Within DFT-r2SCAN, C on O's site next to Si on Zr's site in monoclinic ZrO2 (P21/c) (charge +2, at a 3-fold site of O, C1 symmetry, local vibrational mode: the 2nd highest of 2) is found to have a fraction of the mode's kinetic energy localized on the defect's C atom of 0.54, a fraction of the mode's kinetic energy on one O atom 1.42 Å from the defect C atom of 0.26, a fraction of the mode's kinetic energy on one O atom 1.46 Å from the defect C atom of 0.07 and a fraction of the mode's kinetic energy localized on the defect's Si atom of 0.05.

Within DFT-r2SCAN, the complex formed by a scandium-for-silicon substitution and hydrogen in an interstitial position in 4H-SiC (4H polytype, charge 0, Cs symmetry, local vibrational mode: the 2nd highest of 4, a bend or wag of H across its bond to C) is found to have a fraction of the mode's kinetic energy localized on the defect's H atom of 0.90 and an angle of the mode eigenvector to the crystallographic c axis at the defect's hydrogen atom of 23 deg.

C on O's site next to Mo on In's site in bixbyite In2O3 (Ia-3) (charge +1, C1 symmetry, local vibrational mode: the only one, mainly a stretch of Mo-C) was studied in DFT-r2SCAN, where its fraction of the mode's kinetic energy localized on the defect's C atom equals 0.89, its kinetic energy fraction of the mode localized on a Mo neighbor at 1.78 Å from the defect C equals 0.07 and its displacement angle θ relative to ⟨111⟩ (defect C) equals 15 deg.

The complex formed by a zirconium-for-hafnium substitution and nitrogen in an interstitial position in baddeleyite-type HfO2 (charge +3, C1 symmetry, local vibrational mode: the highest of 2) was studied in DFT-r2SCAN (remark: the structure may be metastable in r2SCAN), where its fraction of the mode's kinetic energy localized on the defect's N atom equals 0.72, its fraction of the mode's kinetic energy on one O atom 1.39 Å from the defect N atom equals 0.13, its fraction of the mode's kinetic energy on one O atom 1.44 Å from the defect N atom equals 0.08 and its fraction of the mode's kinetic energy on one O atom 1.43 Å from the defect N atom equals 0.07.

Within DFT-r2SCAN, boron in an interstitial position in α-quartz SiO2 (P3221) (charge +1, C1 symmetry, local vibrational mode: the 3rd highest of 3, mainly a stretch of O-B, in a phonon gap) (remark: the structure may be metastable in r2SCAN; may lie within the host's longitudinal optical band) is found to have a fraction of the mode's kinetic energy localized on the defect's B atom of 0.47, a normalised kinetic energy distribution (KED) weight of the Si atom contributing more to the mode out of 2 nearby of 0.14, a fraction of the mode's kinetic energy on one O atom 1.51 Å from the defect B atom of 0.12, a fraction of the mode's kinetic energy on one O atom 1.30 Å from the defect B atom of 0.09, a fractional contribution of a nearby silicon atom to the kinetic energy of the mode (lesser of 2 such contributions) of 0.02 and an angle of the mode eigenvector to the crystallographic c axis at the defect's boron atom of 83 deg.

Within DFT-r2SCAN, the complex formed by a beryllium-for-indium substitution and hydrogen in an interstitial position in InP (charge 0, C3v symmetry, local vibrational mode: the 6th highest of 7 found about its light atoms, 2-fold degenerate, in a phonon gap) (remark: further local modes may be missing) is found to have a squared amplitude of the normalized mass-weighted eigenvector on a P atom 2.17 Å from the defect Be, largest of 3 such values of 0.21, a 2nd largest fractional contribution to the mode kinetic energy among the 3 P neighbours 2.17 Å away from the Be of the defect of 0.20, a fraction of the mode's kinetic energy on a P atom 2.17 Å from the defect's Be atom (3rd largest fraction among 3 such atoms) of 0.20 and a fraction of the mode's kinetic energy localized on the defect's Be atom of 0.12.

Within DFT-r2SCAN, the complex formed by a titanium-for-silicon substitution and hydrogen in an interstitial position in beta-Si3N4 (charge -1, Cs symmetry, local vibrational mode: the 2nd highest of 8) is found to have a fraction of the mode's kinetic energy localized on the defect's H atom of 0.94, a kinetic energy distribution (KED) fraction for the more strongly contributing of 2 N atoms located 2.06 Å from the defect H of 0.03, a proportion of the vibrational mode's kinetic energy carried by an N neighbour 2.06 Å away from the H of the defect (lesser share of 2 such neighbours) of 0.03 and an angle of the mode eigenvector to the crystallographic c axis at the defect's hydrogen atom of 5 deg.

Within DFT-r2SCAN, the complex formed by substitutional boron and carbon in an interstitial position in Si (charge +1, C3v symmetry, local vibrational mode: the highest of 2, mainly a stretch of C-B) (remark: the structure may be metastable in r2SCAN) is found to have a fraction of the mode's kinetic energy localized on the defect's B atom of 0.60, a fraction of the mode's kinetic energy localized on the defect's C atom of 0.39 and a displacement angle θ relative to ⟨111⟩ (defect B) of 1 deg.

Within DFT-r2SCAN, hydrogen in an interstitial position in Si2N2O (Cmc21) (charge +1, C1 symmetry, local vibrational mode: the only one, mainly a stretch of N-H) is found to have a fraction of the mode's kinetic energy localized on the defect's H atom of 0.94 and a fraction of the mode's kinetic energy on one N atom 1.04 Å from the defect H atom of 0.06.

Within DFT-r2SCAN, the complex formed by a lithium-for-gallium substitution and a silicon-for-gallium substitution in GaN (charge -1, Cs symmetry, local vibrational mode: the 4th highest of 5 found about its light atoms, in a phonon gap) (remark: further local modes may be missing) is found to have a fraction of the mode's kinetic energy localized on the defect's Si atom of 0.39, a fraction of the mode's kinetic energy on one N atom 1.79 Å from the defect Si atom of 0.12, a mode KE fraction on one nearby Li of 0.10, a kinetic energy distribution (KED) fraction for the more strongly contributing of 2 N atoms located 1.80 Å from the defect Si of 0.06, a proportion of the vibrational mode's kinetic energy carried by an N neighbour 1.80 Å away from the Si of the defect (lesser share of 2 such neighbours) of 0.04 and a fraction of the mode's kinetic energy on one N atom 1.72 Å from the defect Si atom of 0.02.

Within DFT-r2SCAN, N on C's site next to interstitial H in C (Fd-3m) (charge 0, C3v symmetry, local vibrational mode: the 2nd highest of 2, a bend or wag of H across its bonds to C and N, 2-fold degenerate) is found to have a fraction of the mode's kinetic energy localized on the defect's H atom of 0.69, a fraction of the mode's kinetic energy on a nearby C atom (largest contribution among 3 such atoms) of 0.06, a normalized kinetic energy distribution (KED) weight of the C atom contributing 2nd most to the mode out of 3 nearby of 0.06, a mode kinetic energy fraction on the 3rd-largest contributor of 3 nearby C atoms of 0.06 and a kinetic energy fraction of the mode localized on a C neighbor at 1.04 Å from the defect H of 0.04.

Within DFT-r2SCAN, interstitial H next to interstitial H in cubic BAs (F-43m) (charge 0, C3v symmetry, local vibrational mode: the 6th highest of 6, mostly of atoms other than the defect's H and H, in a phonon gap) (remark: the cell may be too small) is found to have a kinetic energy fraction of the mode localized on a B neighbor at 1.18 Å from the defect H of 0.86, a fractional contribution to the mode kinetic energy from the defect's hydrogen closest to boron of 0.06 and a fraction of the mode's kinetic energy on one As atom 1.50 Å from the defect H atom of 0.02.

Within DFT-r2SCAN, In on Sn's site next to interstitial H in rutile SnO2 (P42/mnm) (charge 0, C1 symmetry, local vibrational mode: the 3rd highest of 3, a bend or wag of H across its bond to O) (remark: may lie within the host's longitudinal optical band) is found to have a fraction of the mode's kinetic energy localized on the defect's H atom of 0.81, a fraction of the mode's kinetic energy on one O atom 0.98 Å from the defect H atom of 0.10 and an angle of the mode eigenvector to the crystallographic c axis at the defect's hydrogen atom of 9 deg.

The complex formed by a carbon-for-aluminum substitution and a nitrogen-for-oxygen substitution in alpha-Al2O3 (charge 0, C1 symmetry, local vibrational mode: the 3rd highest of 3) was studied in DFT-r2SCAN, where its fraction of the mode's kinetic energy localized on the defect's N atom equals 0.30, its kinetic energy distribution (KED) fraction for the more strongly contributing of 2 O atoms located 1.36 Å from the defect C equals 0.27, its proportion of the vibrational mode's kinetic energy carried by an O neighbour 1.36 Å away from the C of the defect (lesser share of 2 such neighbours) equals 0.26, its fraction of the mode's kinetic energy localized on the defect's C atom equals 0.11 and its angle of the mode eigenvector to the crystallographic c axis at the defect's nitrogen atom equals 83 deg.

Within DFT-r2SCAN, interstitial H in wurtzite ZnO (P63mc) (charge +1, C3v symmetry, local vibrational mode: the highest of 3, mainly a stretch of O-H) is found to have a fraction of the mode's kinetic energy localized on the defect's H atom of 0.94, a fraction of the mode's kinetic energy on one O atom 0.97 Å from the defect H atom of 0.06 and an angle of the mode eigenvector to the crystallographic c axis at the defect's hydrogen atom of 0 deg.

The complex formed by a nitrogen-for-arsenic substitution and an arsenic-site vacancy in GaAs (charge -1, C1 symmetry, local vibrational mode: the highest of 3) was studied in DFT-r2SCAN, where its fraction of the mode's kinetic energy localized on the defect's N atom equals 0.94, its kinetic energy fraction of the mode localized on a Ga neighbor at 2.05 Å from the defect N equals 0.02 and its displacement angle θ relative to ⟨110⟩ (defect N) equals 15 deg.

The complex formed by a nitrogen-for-oxygen substitution and a sodium-for-magnesium substitution in MgO (charge +3, C1 symmetry, local vibrational mode: the 3rd highest of 3, mainly a stretch of Mg-N) was studied in DFT-r2SCAN (remark: may lie within the host's longitudinal optical band), where its kinetic energy fraction of the mode localized on a Mg neighbor at 1.96 Å from the defect N equals 0.27, its normalised kinetic energy distribution (KED) weight of the O atom contributing more to the mode out of 2 nearby equals 0.24, its fraction of the mode's kinetic energy localized on the defect's N atom equals 0.21, its fractional contribution of a nearby oxygen atom to the kinetic energy of the mode (lesser of 2 such contributions) equals 0.08 and its displacement angle θ relative to ⟨111⟩ (defect N) equals 5 deg.

Within DFT-r2SCAN, carbon in an interstitial position in zinc blende Si0.5Ge0.5 (an ordered alloy, charge -1, Cs symmetry, local vibrational mode: the 2nd highest of 3, mainly a stretch of Ge-C) is found to have a fraction of the mode's kinetic energy localized on the defect's C atom of 0.84, a kinetic energy fraction of the mode localized on a Ge neighbor at 1.87 Å from the defect C of 0.08, a kinetic energy fraction of the mode localized on a Si neighbor at 1.78 Å from the defect C of 0.06 and a displacement angle θ relative to ⟨100⟩ (defect C) of 4 deg.

Within DFT-r2SCAN, the complex formed by a beryllium-for-gallium substitution and hydrogen in an interstitial position in β-Ga2O3 (charge 0, at a 4-fold site of Ga, Cs symmetry, local vibrational mode: the 3rd highest of 3) (remark: may lie within the host's longitudinal optical band) is found to have a fraction of the mode's kinetic energy localized on the defect's Be atom of 0.65, a kinetic energy distribution (KED) fraction for the more strongly contributing of 2 O atoms located 1.60 Å from the defect Be of 0.11 and a proportion of the vibrational mode's kinetic energy carried by an O neighbour 1.60 Å away from the Be of the defect (lesser share of 2 such neighbours) of 0.11.